DFT results

La3Pt4Al2 [C2/m] by r²SCAN => unscreened free-electron (Drude) plasma energy 3.57 eV, lowest of the three principal unscreened plasma energies 2.92 eV, lowest plasmon energy ħω_pl 12.55 eV, quasi-static Q_LSPR (−ε1/ε2) at 633 nm 0.33, total solar absorptance of an opaque surface 42 %, visible light transmission (VLT) through a 10 nm film 35 %
TaRu7 [P-6m2] by r²SCAN => unscreened free-electron (Drude) plasma energy 5.80 eV, lowest of the three principal unscreened plasma energies 5.32 eV, lowest plasmon energy ħω_pl 11.14 eV, quasi-static Q_LSPR (−ε1/ε2) at 633 nm 0.22, total solar absorptance of an opaque surface 29 %, visible light transmission (VLT) through a 10 nm film 9 %
BaZn3Ga4 [P4/mmm] by r²SCAN => unscreened free-electron (Drude) plasma energy 5.59 eV, lowest of the three principal unscreened plasma energies 3.23 eV, lowest plasmon energy ħω_pl 11.92 eV, quasi-static Q_LSPR (−ε1/ε2) at 633 nm 0.35, total solar absorptance of an opaque surface 31 %, visible light transmission (VLT) through a 10 nm film 21 %
Sc2InAl [Pmmm] by r²SCAN => unscreened free-electron (Drude) plasma energy 3.35 eV, lowest of the three principal unscreened plasma energies 2.69 eV, lowest plasmon energy ħω_pl 13.60 eV, total solar absorptance of an opaque surface 46 %, visible light transmission (VLT) through a 10 nm film 27 %, spectral width of the indefinite-permittivity range 0.00 eV